Computed values

We ran DFT (PBE) on PdInSn(112̄0) (P3m1) (5.1 Å film) (remark: doubtful) and found that its density of electronic states g(E) within roughly 0.2 eV on either side of the Fermi level is 0.639 states/eV per atom.
When MnAu₂(001) (I4/mmm) (4.3 Å film) is calculated with DFT (PBE), the total magnetic moment per atom is 1.49 μ_B/atom.
When Hf₂ZrSnO₈ (P1) is calculated with DFT (PBE), the electron band mass is 1.44 mₑ.
We ran DFT-LDA on beta-NaS(112̄0) (6.8 Å film) and found that its ionization potential (IP) is 4.03 eV.
We ran DFT (PBEsol) on GaScN₂(112̄0) (R3m) (9.9 Å film) and found that its surface energy σ is 1.45 J m-2.
When substitutional Zn on the Al site (Zn_Al) in Mo₆PtAl (Pm3̄) (1 in 4) is calculated with optB86b-vdW, the density of electronic states g(E) within roughly 0.4 eV on either side of the Fermi level is 0.718 states/eV per atom.
We ran DFT-LDA on SbAsO₄ (P2₁/m) (remark: doubtful: it includes the strain energy of another functional's geometry) and found that its formation enthalpy is -1.46 eV/atom.
We ran DFT (PBEsol) on a (110) film of NiAl (about 10 Å thick) and found that its lattice parameter a is 2.863 angstrom, its b-axis length is 4.049 angstrom, its mean nearest-neighbour (NN) spacing is 2.442 angstrom and its out-of-plane distance between the outermost atoms is 8.260 angstrom.